Formula & Symmetry & Method & Mean electron mass [m_e] \\
\hline
zircon scandium vanadate & - & DFT-r2SCAN & 1.13 \\
beryllium hydroxide & P2$_{1}$2$_{1}$2$_{1}$ & r²SCAN, without spin-orbit coupling, over all directions & 0.54 \\
breyite (calcium metasilicate) & P$\bar{1}$ & r²SCAN, without spin-orbit coupling, over all directions & 0.51 \\
rutile-type zirconia & - & DFT-r2SCAN & 0.99 \\